Calculated properties

formula	symmetry	case	functional	result	experiment
Ca2Rh4PtB4	Fmmm	-	r2SCAN meta-GGA	bulk modulus 177 GPa	-
Cd$_{2}$S$_{3}$Zn	Imm2	-	r2SCAN meta-GGA	volume 23.3 Å³ per atom	-
Pd$_{3}$Te$_{2}$(130) surface	Cmcm	-	r2SCAN meta-GGA	surface energy 0.53 J/m²	-
Cd$_{2}$MgSe$_{3}$	Imm2	-	DD-r2SCANH with spin-orbit coupling	excess of the least direct gap over the band gap by DD-r2SCANH 0.00 eV	-
Ga$_{3}$SiY$_{2}$	Pmm2	-	r2SCAN meta-GGA	energy of formation -0.76 eV per atom	-
Si$_{2}$Te	Cmcm	-	vdW-DF-cx	volume 25.3 Å³ per atom	-
Hf2TiN	Immm	interstitial F	r2SCAN meta-GGA	binding energy of one added F atom 3.23 eV; volume that one added F atom takes up 2.9 Å³; change of the cell's net moment with one F atom added 0.00 μB	-
CSiTi$_{2}$ MAX phase	-	-	r2SCAN+rVV10	net moment 0.00 μB per atom	-
Mg$_{4}$SSe$_{3}$	R3m	-	the study of doping limits (r2SCAN+rVV10, against HSE06's band edges)	n-type doping limit below the conduction-band bottom -0.66 eV; p-type doping limit above the valence-band top 0.36 eV; lower doping limit -0.66 eV	-
LaPdSb$_{2}$(102) surface	P4/nmm	-	r2SCAN meta-GGA	surface energy 0.73 J/m²	-
Hf$_{4}$InN$_{3}$(10$\bar{1}$1) surface	P6$_{3}$/mmc	-	r2SCAN meta-GGA	surface energy 1.98 J/m²	-
O$_{9}$Sr$_{3}$W$_{2}$	C2/c	Li$_{\mathrm{i}}$ center	r2SCAN meta-GGA	volume that one added Li atom takes up 9.3 Å³; change of the cell's net moment with one Li atom added 0.82 μB	-
Ag$_{2}$BaS$_{4}$Sn	I222	-	r2SCAN meta-GGA	density 4.90 g/cm³; energy above competing phases -44 meV/atom; cohesive energy 3.79 eV/atom	density 5.003 g/cm³ (orthorhombic, single crystal, X-ray density)
RhBiSb	P21/c	-	r2SCAN+rVV10	net moment 0.00 μB per atom	-
Si$_{2}$TiZr	Pmn2$_{1}$	-	r2SCAN meta-GGA	energy of formation -0.87 eV per atom	-
Cd$_{3}$Sr$_{2}$	Cmcm	-	r2SCAN meta-GGA	surface energy of the lowest termination of the easiest face 0.42 J/m²; work function of the lowest termination of the easiest face 2.58 eV	-
GeScTb	I4/mmm	-	r2SCAN meta-GGA	elongation of the equilibrium shape 1; flatness of the equilibrium shape 1.218; mean surface energy of the equilibrium shape 1.15 J/m²; formation energy of a 5 nm particle -0.630 eV per atom; sphericity of the equilibrium shape 0.92	-
Bi$_{3}$Pd$_{2}$Sr$_{2}$	Cmcm	-	r2SCAN+rVV10	volume 27.5 Å³ per atom	-
Mo$_{15}$Se$_{19}$	R$\bar{3}$c	-	r2SCAN meta-GGA	energy of formation -0.58 eV per atom	-
Hf$_{2}$OsTc(210) surface	Fm$\bar{3}$m	-	r2SCAN meta-GGA	surface energy 3.03 J/m²	-
AlO$_{2}$Rb	Fd$\bar{3}$m	-	r2SCAN+rVV10, averaged at 300 K	mean hole mass 1.99 mₑ	-
HfN$_{5}$Sc$_{4}$	I4/mmm	-	r2SCAN meta-GGA	energy of formation -2.17 eV per atom	-
BiP$_{5}$	Cmc2$_{1}$	-	HSE06 hybrid DFT	theoretical least direct gap 0.59 eV	-
FeNbO$_{4}$	I4$_{1}$md	-	r2SCAN meta-GGA	net moment 0.00 μB per atom	-